formula	space group	system	theory	remark	⁵³Cr quadrupole coupling constant [MHz]
zinc-blende GaAs	F-43m	Cr on Ga's site, charge -1, spin 2, about Cs symmetry, nucleus: Cr with 4 As at 2.48 to 2.51 Å, part of the defect and with the most spin	PBEsol on HSE06 geometries	not checked against measurements; rough, as it's sensitive to the k-mesh	13.2
rutile SnO2	P42/mnm	substitutional chromium impurity at the tin site (CrSn), charge +2, spin 1, about C2v symmetry, nucleus: Cr with 6 O at 1.67 to 2.26 Å, part of the defect and with the most spin	r²SCAN on HSE06 geometries	not checked against measurements	-39.0
monoclinic ZrO2	-	substitutional chromium impurity at the zirconium site (CrZr), charge 0, spin 1, about C1 symmetry, nucleus: Cr with 6 O at 1.79 to 2.33 Å, part of the defect and with the most spin	PBEsol on HSE06 geometries	not checked against measurements	16.9
Si2N2O	Cmc21	Cr on Si's site, charge -2, spin 2, about C1 symmetry, nucleus: Cr with 1 O at 1.90 Å and 3 N at 1.97 to 2.10 Å, part of the defect and with the most spin	r²SCAN on HSE06 geometries	not checked against measurements; the sign means little, as η is near 1	16.6